Computed values

At the DFT (r2SCAN) level, BaSr2In2 (P4/mbm) shows a shear modulus μ of 9.5 GPa, an elastic modulus (E) of 25.0 GPa, a Poisson ratio (ν) of 0.32, a mass per unit volume of 4.50 g/cc, a bulk modulus of elasticity of 21.9 GPa and a universal elastic anisotropy (AU) of 3.4. At the r2SCAN+U level, BiCoRhO₆ (P312) shows a shear modulus μ of 78.4 GPa, an elastic modulus (E) of 194 GPa, a Poisson ratio (ν) of 0.24, a mass per unit volume of 7.63 g/cc, a bulk modulus of elasticity of 112 GPa and a universal elastic anisotropy (AU) of 0.66. At the r2SCAN+rVV10 level, Ba₄PdCuZn₂ (P6̄m2) shows a shear modulus μ of 5.0 GPa, an elastic modulus (E) of 13.5 GPa, a Poisson ratio (ν) of 0.36, a mass per unit volume of 4.83 g/cc, a bulk modulus of elasticity of 15.3 GPa and a universal elastic anisotropy (AU) of 0.68. At the DFT (r2SCAN) level, SrZnOTe (P6₃mc) shows a shear modulus μ of 27.1 GPa, an elastic modulus (E) of 69.2 GPa, a Poisson ratio (ν) of 0.28, a mass per unit volume of 5.25 g/cc, a bulk modulus of elasticity of 50.6 GPa and a universal elastic anisotropy (AU) of 0.14. According to r2SCAN+U, BaCuFeF₇ (C2) has a shear modulus μ of 25.1 GPa, an elastic modulus (E) of 66.8 GPa, a Poisson ratio (ν) of 0.33, a mass per unit volume of 4.93 g/cc, a bulk modulus of elasticity of 66.0 GPa and a universal elastic anisotropy (AU) of 0.88. According to r2SCAN+rVV10, HfCl₄ (hafnium tetrachloride) (P2/c) has a shear modulus μ of 8.3 GPa, an elastic modulus (E) of 20.8 GPa, a Poisson ratio (ν) of 0.25, a mass per unit volume of 3.97 g/cc, a bulk modulus of elasticity of 13.0 GPa and a universal elastic anisotropy (AU) of 1.7. Experimentally, it has a density of 3.9 g/cm³. According to DFT (r2SCAN), Y2CoIrGa (Imm2) has a shear modulus μ of 41.8 GPa, an elastic modulus (E) of 111 GPa, a Poisson ratio (ν) of 0.33, a mass per unit volume of 8.55 g/cc, a bulk modulus of elasticity of 110 GPa and a universal elastic anisotropy (AU) of 0.38. According to DFT (r2SCAN), Ti₆Bi₂P (P6̄2m) has a shear modulus μ of 50.4 GPa, an elastic modulus (E) of 132 GPa, a Poisson ratio (ν) of 0.31, a mass per unit volume of 7.46 g/cc, a bulk modulus of elasticity of 115 GPa and a universal elastic anisotropy (AU) of 0.30. At the DFT (r2SCAN) level, Zr₃Mn₈Zn (P3m1) shows a shear modulus μ of 59.4 GPa, an elastic modulus (E) of 142 GPa, a Poisson ratio (ν) of 0.19, a mass per unit volume of 6.75 g/cc, a bulk modulus of elasticity of 77.3 GPa and a universal elastic anisotropy (AU) of 0.23. According to r2SCAN+rVV10, GeF₂ (germanium difluoride) (Pnma) has a shear modulus μ of 14.2 GPa, an elastic modulus (E) of 34.5 GPa, a Poisson ratio (ν) of 0.21, a mass per unit volume of 3.97 g/cc, a bulk modulus of elasticity of 18.9 GPa and a universal elastic anisotropy (AU) of 0.49. Experiment gives GeF2 (orthorhombic, P212121) a density of 3.64 g/cm³ (298 K). At the r2SCAN+rVV10 level, Cu4ZrTe4 (I-42m) shows a shear modulus μ of 29.3 GPa, an elastic modulus (E) of 75.6 GPa, a Poisson ratio (ν) of 0.29, a mass per unit volume of 6.47 g/cc, a bulk modulus of elasticity of 59.6 GPa and a universal elastic anisotropy (AU) of 0.26. At the DFT (r2SCAN) level, Hf2PtCu (P21/m) shows a shear modulus μ of 55.3 GPa, an elastic modulus (E) of 149 GPa, a Poisson ratio (ν) of 0.35, a mass per unit volume of 14.3 g/cc, a bulk modulus of elasticity of 162 GPa and a universal elastic anisotropy (AU) of 2.5.